{"compound": "Y2ON", "space_group": "C2/c", "method": "r2SCAN", "real part of the relative permittivity at 633 nm": -5.1, "imaginary part of the dielectric constant at a wavelength of 633 nm": 0.87}
{"compound": "Hf3AlN", "space_group": "Cmcm", "method": "r2SCAN", "real part of the relative permittivity at 633 nm": 4.8, "imaginary part of the dielectric constant at a wavelength of 633 nm": 19}
{"compound": "La3Pd2Sn4", "space_group": "C2/m", "method": "r2SCAN", "real part of the relative permittivity at 633 nm": 4.2, "imaginary part of the dielectric constant at a wavelength of 633 nm": 18}
{"compound": "Li4Au5", "space_group": "I4/mmm", "method": "r2SCAN", "real part of the relative permittivity at 633 nm": -14, "imaginary part of the dielectric constant at a wavelength of 633 nm": 14}
{"compound": "Am3Si4", "space_group": "Immm", "method": "r2SCAN", "real part of the relative permittivity at 633 nm": 5.5, "imaginary part of the dielectric constant at a wavelength of 633 nm": 15}
{"compound": "NiRhGa2", "space_group": "P4/mmm", "method": "r2SCAN", "real part of the relative permittivity at 633 nm": 1.6, "imaginary part of the dielectric constant at a wavelength of 633 nm": 13}
{"compound": "Sc4Ga3Sn", "space_group": "Imm2", "method": "r2SCAN", "real part of the relative permittivity at 633 nm": -0.68, "imaginary part of the dielectric constant at a wavelength of 633 nm": 16}
{"compound": "Ba2In2SnBi4", "space_group": "C2/m", "method": "r²SCAN+rVV10", "real part of the relative permittivity at 633 nm": 3.6, "imaginary part of the dielectric constant at a wavelength of 633 nm": 26}
{"compound": "In12GeBi3", "space_group": "P4/mmm", "method": "r2SCAN", "real part of the relative permittivity at 633 nm": -29, "imaginary part of the dielectric constant at a wavelength of 633 nm": 23}
{"compound": "MgIn", "space_group": "C2/m", "method": "r2SCAN", "real part of the relative permittivity at 633 nm": -35, "imaginary part of the dielectric constant at a wavelength of 633 nm": 25}
{"compound": "Sr3Mg5Zn6", "space_group": "Immm", "method": "r2SCAN", "real part of the relative permittivity at 633 nm": -11, "imaginary part of the dielectric constant at a wavelength of 633 nm": 15}
{"compound": "BaCu2GaAl2", "space_group": "Cmcm", "method": "r2SCAN", "real part of the relative permittivity at 633 nm": 2.0, "imaginary part of the dielectric constant at a wavelength of 633 nm": 28}
{"compound": "Y2PdPt", "space_group": "P21/m", "method": "r2SCAN", "real part of the relative permittivity at 633 nm": 1.1, "imaginary part of the dielectric constant at a wavelength of 633 nm": 14}
{"compound": "Zr4Ni3Ir", "space_group": "Pmm2", "method": "r2SCAN", "real part of the relative permittivity at 633 nm": -0.75, "imaginary part of the dielectric constant at a wavelength of 633 nm": 22}
{"compound": "BaMgIrAl2", "space_group": "P4/mmm", "method": "r2SCAN", "real part of the relative permittivity at 633 nm": 14, "imaginary part of the dielectric constant at a wavelength of 633 nm": 12}
{"compound": "PdF4", "space_group": "Cmce", "method": "r²SCAN+rVV10", "real part of the relative permittivity at 633 nm": 5.3, "imaginary part of the dielectric constant at a wavelength of 633 nm": 1.2}
{"compound": "MgZrIrPd", "space_group": "F-43m", "method": "r2SCAN", "real part of the relative permittivity at 633 nm": -2.6, "imaginary part of the dielectric constant at a wavelength of 633 nm": 9.5}
{"compound": "Sc3Pt2CuIn3", "space_group": "P-62m", "method": "r2SCAN", "real part of the relative permittivity at 633 nm": -0.05, "imaginary part of the dielectric constant at a wavelength of 633 nm": 23}
{"compound": "CuZn4", "space_group": "I4/m", "method": "r2SCAN", "real part of the relative permittivity at 633 nm": -27, "imaginary part of the dielectric constant at a wavelength of 633 nm": 24}
{"compound": "Ce2Ni3BeSi4", "space_group": "P-4m2", "method": "r2SCAN", "real part of the relative permittivity at 633 nm": 0.05, "imaginary part of the dielectric constant at a wavelength of 633 nm": 16}
{"compound": "Rh6Ge2Si", "space_group": "P-62m", "method": "r2SCAN", "real part of the relative permittivity at 633 nm": -8.3, "imaginary part of the dielectric constant at a wavelength of 633 nm": 23}
{"compound": "Ba2Pd4SnGe3", "space_group": "P-4m2", "method": "r2SCAN", "real part of the relative permittivity at 633 nm": -11, "imaginary part of the dielectric constant at a wavelength of 633 nm": 12}
{"compound": "MnRh4Ga3", "space_group": "Pmmm", "method": "r2SCAN", "real part of the relative permittivity at 633 nm": 3.7, "imaginary part of the dielectric constant at a wavelength of 633 nm": 18}
{"compound": "SrCaSn2P2", "space_group": "P4mm", "method": "r²SCAN+rVV10", "real part of the relative permittivity at 633 nm": 7.6, "imaginary part of the dielectric constant at a wavelength of 633 nm": 8.6}